Simulation summary

crystal, symmetry, functional, remark, result
Cs2PdTeO6, P-3m1, DFT (PBEsol), -, lowest optical phonon at the zone centre (negative if imaginary) 30.08 cm⁻¹; mean electronic relative permittivity 3.819; long-wavelength refractive index (mean over directions) 1.954; birefringence (extraordinary less ordinary index) 0.652
CoW₄Nb₅, P4/mmm, DFT (PBEsol), not the ground state; doubtful, lowest optical phonon at the zone centre (negative if imaginary) 42.59 cm⁻¹